First-principles data

Q: What does PET-MAD-S 1.6+D3(BJ) (machine-learned potential) give for XeF4 (I4/m, no. 87)?
A: The atomic volume is 15.4 Å³/atom.

Q: What does r²SCAN+SOC give for AuPd2Pt (P4/mmm, no. 123)?
A: The heat of formation is -0.06 eV/atom.

Q: What does MACE-MPA-0 (machine-learned potential) give for LiAg4Sc5 (P4/mmm, no. 123) (remark: without LO-TO splitting)?
A: The top zone-centre optical mode is 321 1/cm.

Task: estimate the DFT (PBEsol) result for K5PtAuO2 (P4/mmm).
Answer: atomic volume 28.0 Å³/atom

Task: estimate the DFT (PBEsol) result for ScTaCoSi2 (C2/m).
Answer: density of states within about 0.2 eV of the Fermi energy 0.678 states/eV per atom

Task: estimate the r2SCAN meta-GGA result for Y8Te3 (C2/m, no. 12).
Answer: atomic volume 30.1 Å³/atom

Q: What does DFT (PBEsol) give for trirutile-type TiLi2F6 (at 6 GPa) (remark: without LO-TO splitting)?
A: The top zone-centre optical mode is 728 1/cm.

Q: What does r²SCAN-L give for Hf4N3 (R-3m, no. 166)?
A: The density of states within about 0.2 eV of the Fermi energy is 0.330 states/eV per atom.

Q: What does r2SCAN meta-GGA give for ScB3N4 (Cm, no. 8)?
A: The atomic volume is 8.6 Å³/atom.

Task: estimate the PBEsol+DMFT result for PdIrBa2O6 (Fm-3m, no. 225).
Answer: highest long-lived on-site d-electron moment in the paramagnetic (PM) phase 0.434 μB, largest instantaneous d-shell moment m_inst 1.209 μB and quasiparticle mass renormalization 1.100

Task: estimate the SCAN result for MoZrSiC3 (P3m1, no. 156) (remark: doubtful: it includes the strain energy of another functional's geometry).
Answer: heat of formation 0.08 eV/atom

Task: estimate the r2SCAN meta-GGA result for InGeP (P3m1, no. 156) (on the lattice of AlGeP).
Answer: m_h* (harmonic average over directions) 0.155 m0 and median energy of optical excitations 4.552 eV

Q: What does DFT (PBEsol) give for Bi2CaGeO6 (R3, no. 146)?
A: The absorption edge at α = 10 μm⁻¹ is 3.150 eV, the reflectivity R(λ = 589 nm) is 21.00 %, the RI at 589 nm is 2.692, the extinction coefficient k at 589 nm is 0.000, the RI at 193 nm is 1.836 and the extinction coefficient k at 193 nm is 1.628.

Q: What does EAM (force field) give for CoAgCu2 (Pmm2) (remark: without LO-TO splitting)?
A: The top zone-centre optical mode is 256 1/cm.

Task: estimate the HSE06 hybrid DFT result for Mo2Ag2CuAl3 (P4mm).
Answer: density of states within about 0.2 eV of the Fermi energy 0.290 states/eV per atom, shear modulus (VRH average) 62.79 GPa, Young's modulus E in the Hill approximation 164.9 GPa, elastic stiffness c11 203.9 GPa, elastic stiffness c12 149.3 GPa and elastic stiffness c13 102.2 GPa

Q: What does DFT (PBEsol) give for Rb2TeO2F4 (I4/m, no. 87)?
A: The computed minimum direct band gap is 3.206 eV.

Q: What does vdW-DF-cx give for ordered Hf0.25Ti0.75Si (Pmmm, no. 47) (-3% uniaxial strain along [100], other dimensions held) (remark: doubtful: the differences between the cells may be largely numerical noise or rounding)?
A: The density of states within about 0.2 eV of the Fermi energy is 0.568 states/eV per atom.

Q: What does rVV10 give for BiInSe2 (R3m, no. 160) (+1.5% uniaxial strain along [1-100]) (remark: doubtful: the gap is so narrow that the bands may be inverted)?
A: The electron effective mass is 0.13 m0.

Task: estimate the DFT (PBEsol) result for TiOF (P4_12_12, no. 92) (on the lattice of VOF).
Answer: maximum local spin moment 0.701 μB

Q: What does DFT-LDA give for Co4MnTe6 (R-3, no. 148) (remark: not the ground state)?
A: The density of states within about 0.4 eV of the Fermi energy is 0.828 states/eV per atom, the spin polarization ratio near the Fermi energy is -9.07 % and the maximum local spin moment is 3.172 μB.

Task: estimate the DFT (PBEsol) result for Y3Hg2 (P4/mmm, no. 123) (at 6 GPa).
Answer: density of states within about 0.2 eV of the Fermi energy 1.251 states/eV per atom

Task: estimate the MS-B86bl result for In5CsS8 (C2/m, no. 12).
Answer: computed band gap E_g 1.79 eV

Q: What does optPBE-vdW give for GeP2O6F2 (P-3, no. 147) (on the lattice of SnP2O6F2)?
A: The electron effective mass is 0.86 m0.

Q: What does DFT (PBEsol) give for Ga6Mn5 (Immm, no. 71)?
A: The cell parameter a is 4.043 angstrom, the cell parameter along the b axis is 6.154 angstrom, the unit-cell edge length c is 11.78 angstrom, the theoretical density is 7.856 g/cm³ and the average nearest-neighbour interatomic distance is 2.498 angstrom.